Simulation summary

crystal	space group	theory	formation energy [eV/atom]
Pd6La2SiB	R-3m, No. 166	DFT-r2SCAN	-0.78
Sr2Au4ZnIn3	P-4m2	DFT-r2SCAN	-0.58
PbCl6F2	P-1, No. 2	r2SCAN+rVV10	-0.91
PuNp3K4S8	R-3m, No. 166	r2SCAN+rVV10	-1.96
CuCeRbSe3	Cmcm, No. 63	r2SCAN+rVV10	-1.47
In14Ca13	C2/m, No. 12	DFT-r2SCAN	-0.55
Sr2RhZn5	I4mm	DFT-r2SCAN	-0.23
KPuAs2O8	C2/m, No. 12	DFT-r2SCAN	-1.90